Computed values

gaseous YCl3(thf), name: trichloro(tetrahydrofuran)yttrium by G0W0@ωB97X-D3(BJ)//ωB97X-D3(BJ) (remark: not checked against measurements) → electron binding energy of occupied level 1, numbered downward from the highest with degenerate levels taken together 11.0 eV, electron binding energy of occupied level 2, numbered downward from the highest with degenerate levels taken together 11.2 eV, electron binding energy of occupied level 3, numbered downward from the highest with degenerate levels taken together 11.7 eV, electron binding energy of occupied level 4, numbered downward from the highest with degenerate levels taken together 12.1 eV, electron binding energy of occupied level 5, numbered downward from the highest with degenerate levels taken together 12.2 eV, electron binding energy of occupied level 6, numbered downward from the highest with degenerate levels taken together 13.6 eV